[rev-vdW-DF2//r²SCAN+rVV10] clean TiN(100), reaction RuCp2 → C10H9Ru* + H* (by C-H scission, with the H going to the surface's N; RuCp2 = bis(cyclopentadienyl)ruthenium) at a full inhibitor layer of aniline (bound by aniline → C6H6N* + ½ H2; 4.5 per nm²), less one molecule per cell,, 1.78 nm² supercell (remark: not checked against measurements): ETS − E(separated reactants) = 1.38 eV, activation barrier relative to the adsorbed state = 2.52 eV, change in transition-state energy due to the inhibitor (inhibited − uninhibited, most favorable site on each) = 0.97 eV, adsorbed-product state energy with respect to the isolated reactants = 1.27 eV
[r²SCAN+rVV10] bare Mo(110), reaction [C4H9S]* + MoOCl4 → Cl* + [C4H9S]MoOCl3* at a full inhibitor layer of butanethiol (bound by BuSH → C4H9S* + ½ H2; 5.9 per nm²), 1.54 nm² cell (remark: not checked against measurements; the top may be a constrained point on the way into the layer): ETS − E(separated reactants) = -0.02 eV
[r²SCAN+rVV10] bare W(110), reaction Hf(NMe2)4 → C8H23HfN4* + H* (by C-H scission; Hf(NMe2)4 = tetrakis(dimethylamido)hafnium) at a full inhibitor layer of butanal (bound by butanal → C4H7O* + ½ H2; 4.0 per nm²), less one molecule per cell,, 1.48 nm² cell (remark: not checked against measurements): ETS − E(separated reactants) = -0.45 eV, activation barrier relative to the adsorbed state = 0.73 eV, change in transition-state energy due to the inhibitor (inhibited − uninhibited, most favorable site on each) = 3.17 eV, adsorbed-product state energy with respect to the isolated reactants = -1.46 eV
[optB88-vdW//r²SCAN+rVV10] clean Cu(111) surface, reaction Hf(NMe2)4 → Hf(NMe2)3* + NMe2* (Hf(NMe2)4 = tetrakis(dimethylamido)hafnium) at a full inhibitor layer of pyrrole (bound by pyrrole → C4H4N* + ½ H2; 4.0 per nm²), less one molecule per cell,, 1.48 nm² supercell (remark: not checked against measurements; from a constrained structure, not a true saddle; the inhibitors move aside, over an unknown barrier): ETS − E(separated reactants) = -1.01 eV, activation barrier relative to the adsorbed state = 0.35 eV
[PBE0-D3(BJ) on r²SCAN+rVV10 geometries] organosilicate glass (SiCOH) with 25% of the bridging O atoms replaced by CH2 (Si32C16O48H32 supercell), reaction Si-C + HF → Si-F + H-C of one molecule with one Si-C bond, one typical bond, r = 1.86 Å, θ(Si–C–X) = 108°/110°/118°, nearest neighbors of attacked Si: 2 O and 2 C, of leaving C: 2 H and 2 Si (remark: barely checked against measurements; the glass is a bond-switching model; probably about 0.2 eV too low, to judge by coupled cluster on molecules): TS energy (relative to the isolated molecule and bare glass) = 1.67 eV, transition-state energy above the molecule's lowest state beside the bond = 2.14 eV
[HSE06-D3(BJ)//r²SCAN+rVV10] a-Si3N4 surface bearing 4.3 NH2 groups and 4.3 NH groups per nm², reaction N-H* + HfCl4 → N-HfCl3* + HCl at a full inhibitor layer of acetylacetone (enol) (bound by Hacac + NH2* → C5H7O2* + NH3; 3.4 per nm²), less one molecule per cell,, 1.16 nm² supercell (remark: not checked against measurements; from a constrained structure, not a true saddle; its edge-sharing tetrahedra may be unusually reactive; one patch of a glass that a learned potential made; the slab has a lower form): ETS − E(separated reactants) = -0.25 eV, activation barrier relative to the adsorbed state = 1.28 eV, change in transition-state energy due to the inhibitor (inhibited − uninhibited, most favorable site on each) = 1.24 eV
[r²SCAN+rVV10] amorphous SiO2 with 4.1 OH per nm², reaction [C6H4N3]* + Ru(tmm)(CO)3 → [C6H4N3]Ru(tmm)(CO)2* + CO (Ru(tmm)(CO)3 = tricarbonyl(trimethylenemethane)ruthenium) at a full inhibitor layer of benzotriazole (bound by benzotriazole + OH* → C6H4N3* + H2O; 2.1 per nm²), 1.45 nm² cell (remark: not checked against measurements; from a constrained structure, not a true saddle; one patch of a glass that a learned potential made; the slab has a lower form; the true top may be higher): ETS − E(separated reactants) = 0.33 eV, activation barrier relative to the adsorbed state = 1.12 eV
[r²SCAN+rVV10] hydroxylated monoclinic ZrO2(-111), with 4.5 bridging OH per nm², reaction O-H* + HfCl4 → O-HfCl3* + HCl at a full inhibitor layer of bis(dimethylamino)dimethylsilane (bound by SiMe2(NMe2)2 + H* → SiC4H12N* + C2H7N; 2.3 per nm²), less one molecule per cell,, 1.33 nm² cell (remark: not checked against measurements): ETS − E(separated reactants) = -2.15 eV, activation barrier relative to the adsorbed state = 1.14 eV, change in transition-state energy due to the inhibitor (inhibited − uninhibited, most favorable site on each) = 0.21 eV, adsorbed-product state energy with respect to the isolated reactants = -2.49 eV, ΔEr for non-interacting reactants going to non-interacting products = -2.15 eV
[HSE06-D3(BJ)//r²SCAN+rVV10] amorphous Al2O3 with 7.2 OH per nm², reaction O-H* + MoCl5 → O-MoCl4* + HCl at a full inhibitor layer of ethanol (bound by EtOH + OH* → C2H5O* + H2O; 5.4 per nm²), 1.11 nm² cell (remark: not checked against measurements; from a constrained structure, not a true saddle; one patch of a glass that a learned potential made; the slab has a lower form): ETS − E(separated reactants) = 1.05 eV, activation barrier relative to the adsorbed state = 2.04 eV, change in transition-state energy due to the inhibitor (inhibited − uninhibited, most favorable site on each) = 2.50 eV
[optB88-vdW//r²SCAN+rVV10] bare Ru(0001), reaction [C5H14NSi]* + HfCp(OMe)3 → OMe* + [C5H14NSi]Hf(C5H5)(OMe)2* (HfCp(OMe)3 = (cyclopentadienyl)trimethoxohafnium) at a full inhibitor layer of (dimethylamino)trimethylsilane (bound by SiMe3(NMe2) → SiC5H14N* + ½ H2; 1.9 per nm²), 1.57 nm² cell (remark: not checked against measurements; an unconfirmed saddle): ETS − E(separated reactants) = 1.40 eV, activation barrier relative to the adsorbed state = 2.12 eV
[r²SCAN on r²SCAN+rVV10 geometries] amorphous SiO2 with one OH group per six Si atoms (Si36O75H6 model), reaction Si-OH + H2 → Si-H + H2O of one molecule with one Si-OH bond, scissile bond 1.62 Å, one site picked for a low-lying TS, Si reaction center bound to 4 O, departing O bound to 1 H and 1 Si at 114° from the scissile bond (remark: barely checked against measurements; the glass is a bond-switching model; probably about 0.2 eV too low, to judge by coupled cluster on molecules; the highest of 2 saddles): TS energy (relative to the isolated molecule and bare glass) = 2.30 eV, transition-state energy above the molecule's lowest state beside the bond = 2.34 eV
[r²SCAN on r²SCAN+rVV10 geometries] porous OSG (SiCOH) with CH3/Si = 2/3 (Si27C18O45H54 cell), reaction Si-CH3 + H2O → Si-OH + CH4 of one molecule with one Si-CH3 bond, one typical bond, r = 1.84 Å, θ(Si–C–X) = 111°/111°/111°, nearest neighbors of attacked Si: 3 O and 1 C, of leaving C: 3 H and 1 Si (remark: barely checked against measurements; the glass is a bond-switching model; probably about 0.2 eV too low, to judge by coupled cluster on molecules): TS energy (relative to the isolated molecule and bare glass) = 1.98 eV, transition-state energy above the molecule's lowest state beside the bond = 2.30 eV
[optB88-vdW//r²SCAN+rVV10] amorphous HfO2 with 6.7×10¹⁴ OH/cm², reaction O-[C3H7Cl2Si]* + HfCp(NMe2)3 → O-Hf(C5H5)(NMe2)2* + [C3H7Cl2Si]NMe2* (HfCp(NMe2)3 = (cyclopentadienyl)tris(dimethylamido)hafnium) at a full inhibitor layer of trichloro(propyl)silane (bound by Si(nPr)Cl3 + H* → SiC3H7Cl2* + HCl; 2.5 per nm²), less one molecule per cell,, 1.19 nm² supercell (remark: not checked against measurements; one patch of a glass that a learned potential made): ETS − E(separated reactants) = 0.83 eV, activation barrier relative to the adsorbed state = 2.25 eV
[HSE06-D3(BJ)//r²SCAN+rVV10] amorphous TiO2 with 4.1×10¹⁴ OH/cm², reaction O-H* + Hf(NMe2)4 → O-Hf(NMe2)3* + HNMe2 (Hf(NMe2)4 = tetrakis(dimethylamido)hafnium) at a full inhibitor layer of 3-hexyne (bound by hexyne + H* → C6H11*; 2.7 per nm²), 1.46 nm² supercell (remark: not checked against measurements; an unconfirmed saddle; one patch of a glass that a learned potential made): ETS − E(separated reactants) = 0.37 eV, activation barrier relative to the adsorbed state = 1.05 eV, change in transition-state energy due to the inhibitor (inhibited − uninhibited, most favorable site on each) = 2.69 eV
[r²SCAN on r²SCAN+rVV10 geometries] hydrogenated amorphous silicon carbonitride (SiCN:H) with 39% H (modelled as Si36N22C28H54), reaction Si-CH3 + H2 → Si-H + CH4 of one molecule with one Si-CH3 bond, lowest found in a search over such bonds (remark: barely checked against measurements; the glass is a bond-switching model; probably about 0.2 eV too low, to judge by coupled cluster on molecules): TS energy (relative to the isolated molecule and bare glass) = 2.66 eV
[r²SCAN on r²SCAN+rVV10 geometries] amorphous silicon oxyfluoride (SiOF) whose F atomic fraction is 7% (represented by Si36F8O68), reaction Si-O + H2 → Si-H + H-O of one molecule with one Si-O bond, search over bonds of this kind, lowest result (remark: barely checked against measurements; the glass is a bond-switching model; probably about 0.2 eV too low, to judge by coupled cluster on molecules): TS energy (relative to the isolated molecule and bare glass) = 2.31 eV